DFT results

GGA-PBEsol gives NaAuS2 (space group C2/m) a mean distance d<sub>avg</sub> of the 2 nearest atoms from the S site of 2.355 Å.

HSE gives SiS2 (space group C2/c) a mean distance d<sub>avg</sub> of the 2 nearest atoms from the S site of 2.132 Å.

r2SCAN+D3(BJ) gives C<sub>6</sub>H<sub>4</sub>BCl<sub>3</sub>N<sub>2</sub>S (space group C2/m) a mean distance d<sub>avg</sub> of the 2 nearest atoms from the S site of 1.622 Å.